| crystal | symmetry | functional | result |
|---|---|---|---|
| AgBF6Hg | P1, no. 1 | r2SCAN+rVV10 | ΔE_hull 89 meV per atom; energy of cohesion 3.88 eV per atom; crystal density 5.67 g/cm^3; ΔE_f with SOC -2.153 eV per atom |
| Ni5Zr3 | P4/mmm, no. 123 | DFT (r2SCAN) | average volume per atom 14.8 Å³/atom |
| C6H8BrNO | P2_1/c, no. 14 | r2SCAN+rVV10 | single-crystal elastic constant C46 0.3 GPa |
| C16H14ClNO4 | P-1, no. 2 | r2SCAN+rVV10 | nearest-neighbour bond length d(C–H) 1.08 Å; nearest-neighbour bond length d(C–O) 1.21 Å; NN C–C separation 1.35 Å; nearest-neighbour bond length d(C–N) 1.42 Å; nearest-neighbour bond length d(C–Cl) 1.71 Å |
| Ag2S2SeSn | Cmc2_1, no. 36 | r2SCAN+rVV10 | electron effective mass along the c axis 0.082 mₑ; conduction-band effective mass along b 0.12 mₑ; electron effective mass m_e* along the a direction 0.14 mₑ |
| NdPdBi | F-43m | r2SCAN+rVV10 | bismuth 6p occupation number per atom 3.6; normalized first moment of the occupied Bi 6p projected density of states about the VBM -2.77 eV |
| AgCl12Cs4Sb2 | R-3m, no. 166 | r2SCAN+rVV10 | density of states at the Fermi level with spin-orbit coupling 0.24 per eV per atom |
| InIr2Zr | Pmmm, no. 47 | DFT (r2SCAN) | interband imaginary permittivity ε″ at 0.5 eV 9.6; interband imaginary permittivity ε″ at 0.75 eV 17; interband imaginary permittivity ε″ at 1 eV 12; interband imaginary permittivity ε″ at 1.25 eV 14; interband imaginary permittivity ε″ at 1.5 eV 17; interband imaginary permittivity ε″ at 2 eV 21 |
| Al5Ge5Ta2 | Cmcm, no. 63 | DFT (r2SCAN) | resistivity–mean free path product along the worst axis 91.0 ×10⁻¹⁶ Ω m² |
| Al3C3Ho | P6_3/mmc, no. 194 | DFT (r2SCAN) | nearest-neighbour bond length d(Al–C) 1.97 Å; nearest-neighbour bond length d(Ho–C) 2.53 Å |
| Ac2Sn2O7 | Fd-3m | DFT (r2SCAN) | nearest-neighbour bond length d(Sn–O) 2.10 Å; nearest-neighbour bond length d(Ac–O) 2.37 Å |
| O8P2W | P-3m1, no. 164 | r2SCAN+rVV10 | average volume per atom 11.8 Å³/atom |